LDA run on Fe2Ni9As (P4/mmm), at 2.5 GPa finished: electronic DOS in a window of about ±0.4 eV centered on the Fermi energy = 0.910 states/eV per atom, spin polarization near the Fermi level = -43.80 %, highest spin moment of any atom = 2.819 Bohr magnetons
PBEsol run on MgCd2Hg2Se5 (I-4m2), -0.8% biaxial strain in the (001) plane finished: cell volume per atom = 28.0 Å^3/atom
HSE06 run on BiLuC3N6 (#146), +1% biaxial strain in the (0001) plane finished: lattice constant a = 6.541 Å, lattice constant c = 14.85 Å, theoretical density = 4.564 g cm⁻³, avg. NN distance r_NN = 1.410 Å, smallest first-neighbour distance of nitrogen = 1.203 Å, longest N bond length in the first coordination shell = 1.242 Å
BLYP run on Rh-Pt compound RhPt5 (#65) finished: electronic DOS in a window of about ±0.2 eV centered on the Fermi energy = 1.872 states/eV per atom
PET-OMat-S (machine-learned potential) run on Cd3SbI3 (#6) finished: lowest zone-center optical phonon frequency (negative if imaginary) = 21.07 cm^-1
r2SCAN+SOC run on Ti5Ta (P-62m), -2.4% uniaxial strain along [0001] finished: electronic DOS in a window of about ±0.2 eV centered on the Fermi energy = 1.335 states/eV per atom, energy difference ΔE with respect to the unstrained lattice = 5.575 meV per atom, uniaxial tensile stress (negative in compression) = -4.344 GPa
r2SCAN run on Zr2BP (#63) finished: E_form = -1.03 eV per atom
r2SCAN run on platinum indium germanide (Pt4In3Ge) (#139) finished: cell volume per atom = 17.3 Å^3/atom